DFT results

| Crystal | Symmetry | Case | Method | Remark | Result | measured |
|---|---|---|---|---|---|---|
| 2H-aluminum nitride | - | O–Hf defect pair (O_N–Hf_Al) | HSE06 hybrid DFT | - | complex binding energy (Hf_Al^• + O_N^• ⇌ (Hf_Al-O_N)^••, > 0 is attractive) -0.62 eV; complex binding energy (Hf_Al^× + O_N^• ⇌ (Hf_Al-O_N)^•, > 0 is attractive) 0.32 eV; complex binding energy (Hf_Al^× + O_N^× ⇌ (Hf_Al-O_N)^×, > 0 is attractive) 1.43 eV; complex binding energy (Hf_Al^× + O_N′ ⇌ (Hf_Al-O_N)′, > 0 is attractive) 1.54 eV; complex binding energy (Hf_Al′ + O_N′ ⇌ (Hf_Al-O_N)′′, > 0 is attractive) 1.73 eV | - |
| BaFe2Se3 | Pm | (100) slab, Se termination above Ba, Se and 2 Fe and, on the other side, Se termination above Ba | r²SCAN+rVV10 | - | mean specific surface energy 0.38 J/m2; directionally averaged mean tensile surface stress f -0.1 N/m | - |
| silver zinc phosphate | P21 | N substituting for O, site 2a at 0.23 0.17 0.68, in equilibrium with the phases into which the crystal would decompose | r²SCAN with HSE06 band edges | further charges may be stable | defect formation energy at the valence band maximum (q = 0) 4.14 eV; defect formation energy at the valence band maximum (q = -1) 6.39 eV | - |
| HP2-SiS2 | P21/c | (10-1) surface, ending in Si over 4 S, from the bulk band edges | r2SCAN meta-GGA | - | VBM depth below vacuum 7.20 eV | - |
| Ba2SrWO6 | C2/m | Mn substituting for W | r²SCAN with HSE06 band edges | - | zero-phonon transition energy for electron capture by the q = -1 defect 2.75 eV; lattice relaxation energy for electron capture by the -1 charge state 0.60 eV; avg. phonon energy (e⁻ capture at q = -1) 71 meV; lower bound on the Huang–Rhys factor S for electron capture in charge state -1 8.5; classical electron capture barrier ΔEb (initial charge -1) 1.92 eV; photoluminescence peak energy for radiative recombination of a conduction-band electron with the defect in charge state -1 2.15 eV | - |
| Ir3S8 | R-3 | (01-12) surface, ending in half a plane of IrS2 over S | r2SCAN meta-GGA | - | workfunction 5.17 eV | - |
| CaZn2 | Imma | - | r2SCAN meta-GGA | - | E_form -0.32 eV per atom | formation enthalpy = -22.5 kcal/mol (298 K) |
| Ba11In6O3 | I4/mcm | neutral Ba vacancy defect, site 16i at 0.13 0.13 0.25, Ba-rich | r2SCAN meta-GGA | - | formation energy before geometry optimization 2.61 eV | - |